Computed values

r²SCAN+D4 gives Li2Bi4Te (space group R-3m) an E$_{form}$ of -0.4 eV atom⁻¹.

r²SCAN+rVV10 predicts that La5Zn3P3O5Br2 (space group R-3m) has a cell volume per atom of 20 Å3/atom.

r2SCAN gives HfPt$_{5}$Be(113) surface (space group P4/mmm) a γ$_{surf}$ of 2.1 J/m^2.

r²SCAN+rVV10 gives LiCa$_{2}$ICl$_{4}$ (space group P-1) a cell volume per atom of 30 Å3/atom.